First-principles data

* Si(100)-(2×1):F with one F on each dimer atom, etch step (*Si)SiF3 → *SiF + SiF2(g) (SiF2 leaving; once the site has reacted with 2 F2; Ge in place of one of the site's Si neighbours), A = 1.18 nm² per surface cell: r2SCAN+rVV10 zero-point vibrational energy correction to the activation barrier -0.05 eV, ΔZPE of reaction with the products at infinite separation -0.09 eV